DFT-r2SCAN gives Cs2Cl (I4/mmm) (spin-orbit: if heavy) a minimum eigenvalue of the electron-phonon resistivity tensor ρ_e-ph at room temperature of 7.99 μΩ cm, a ρ_max/ρ_min over crystal directions of 23.80, a phonon contribution to the resistivity at 77 K from Ziman's formula with the r2SCAN functional and any spin-orbit coupling (SOC) correction of 2.75 μΩ cm, a phonon-limited TCR at room temperature (r2SCAN, including any SOC correction) of 0.338 % per K, a τ_Drude (300 K, r2SCAN, SOC-corrected where applicable) of 107.7 fs and a plasma energy ħω_p calculated with r2SCAN, including any SOC shift of 1.97 eV. DFT-r2SCAN gives MgPdCu3Bi (R3m) an average volume per atom of 16 Å³/atom. r2SCAN's bands fitted to HSE06's (with spin-orbit coupling) gives PbAl2Te4 (No. 56) (temperature: 600, bands: hse06, carriers: holes, doping: 19) a bandgap of the input band structure (HSE06 with SOC) of 1.82 eV. DFT-r2SCAN gives Al4GeO8 (No. 134) a shear modulus of 130 GPa and a Young modulus of 322 GPa. DFT-r2SCAN gives CsAuZn2 (R3m) an average volume per atom of 29 Å³/atom. r2SCAN+rVV10 predicts that the (101) facet of Li7MgCu4Ge3Si (No. 111) has a surface energy per unit area of 1.1 J m-2. DFT-r2SCAN gives HfPd2Ag3 (P4/nmm) a net spin moment of 0.0 Bohr magnetons per atom. r2SCAN+rVV10 predicts that LiAgIn2S4 (No. 82) has a crystallographic density D_x of 4.20 g/cm3, an E_compound − E_competing phases of 0 meV atom⁻¹ and an energy of cohesion of 3.64 eV/atom. Boltzmann equation in PET-MAD, on a structure that the potential relaxed and DFT didn't gives LiCuIn2Te4 (No. 82) (temperature: 300) an average κ_L at room temperature (MLIP, BTE) of 6.50 W m⁻¹ K⁻¹, a largest principal value of the lattice thermal conductivity tensor at room temperature (machine learning interatomic potential, phonon BTE) of 6.76 W m⁻¹ K⁻¹, a κ_L along the lowest-κ direction at room temperature (MLIP, BTE) of 6.37 W m⁻¹ K⁻¹, a ratio of κ_L along the most conductive direction to that along the least conductive at room temperature (Boltzmann transport, ML interatomic potential) of 1.06, an isotropic average of κ_l at room temperature in the absence of isotopic disorder (MLFF-based Boltzmann transport calculation) of 6.60 W m⁻¹ K⁻¹ and an average phonon linewidth as a percentage of frequency at room temperature from a BTE calculation with a machine learning potential (MLP) of 1.58 %. DFT-r2SCAN predicts that Li6PdH8 (No. 225) has an average volume per atom of 9 Å³/atom. DFT-HSE06 gives HgAsP (No. 92) a calculated direct band gap of 1.08 eV. Ziman's formula (on r2SCAN's electron-phonon coupling, with PBEsol's spin-orbit correction) predicts that Lu3Pd7Au2 (No. 123) (spin-orbit: if heavy) has a phonon-limited TCR at room temperature (r2SCAN, including any SOC correction) of 0.352 % per K. the bands' velocities (r2SCAN, with PBEsol's spin-orbit correction) gives HfTi2B6 (No. 191) a plasma energy ħω_p calculated with r2SCAN, including any SOC shift of 3.80 eV. DFT-r2SCAN gives Sc2In3Al3S12 (No. 149) an average volume per atom of 31 Å³/atom. Boltzmann equation in PET-MAD, on a structure that the potential relaxed and DFT didn't gives Cs2ThO3 (No. 36) (temperature: 300) an average phonon linewidth as a percentage of frequency at room temperature from a BTE calculation with a machine learning potential (MLP) of 9.42 %. evGW0 from r2SCAN predicts that ScAsSe2S (No. 11) has a lowest direct quasiparticle bandgap at the evGW₀ level of 2.17 eV. DFT-r2SCAN predicts that La3Ti2Ge2Si2N11 (No. 32) has a bulk modulus K of 113 GPa. r2SCAN+rVV10 gives the (11-20) facet of Ag3CdIn4 (No. 166) a surface energy per unit area of 0.7 J m-2. PBEsol, with the gap widened to HSE06's gives Cs3InBi2 (Ibam) an optical dielectric constant ε_∞ with the gap opened to match HSE06 of 8.8 and a static dielectric constant with the band gap corrected to the HSE06 value of 14.2. r2SCAN, with independent particles gives NbAs2 (No. 12) a k_film(365 nm) of 2.68 and an index of refraction of the film at 365 nm of 3.88. r2SCAN+rVV10, for the best-conducting or the mean polarisation predicts that Sc2HfSe6 (No. 162) has an energy of the first plasmon for the polarisation of highest conductivity or averaged over polarisations of 1.55 eV. PBEsol-1/2 predicts that AlGe8As (No. 160) has an E_g (PBEsol-1/2) of 0.40 eV. r2SCAN+rVV10 gives Ca3PbTe4 (No. 47) a shear modulus of 26 GPa and a Young modulus of 65 GPa. DFT-r2SCAN predicts that MgCo2O4 (No. 62) has a largest principal value of the r2SCAN BTE lattice thermal conductivity tensor at room temperature of 26.05 W m⁻¹ K⁻¹ and a lattice heat conductivity over linear thermal expansivity (λ_lat/α) at room temperature with the r2SCAN functional of 1.99 MW/m.